{"compound": "Hf₄AlP (hafnium aluminum phosphide)", "space_group": "I422", "method": "PBEsol", "volume [Å³ per atom]": 18.3}
{"compound": "HfSiC2", "space_group": "Pmc21", "system": "(010) surface, 18.6 Å film", "method": "PBEsol", "calculated smallest direct gap [eV]": 0.273}
{"compound": "Sr2SnO4", "space_group": "P42/ncm", "system": "Re substituting for Sn, 1 in 4", "method": "LDA", "net spin moment of the cell [μB]": 3, "largest spin moment on one atom [μB]": 1.979}
{"compound": "Mg6Ga5Al", "space_group": "Immm", "method": "PBEsol", "elastic Debye temperature [K]": 330.6}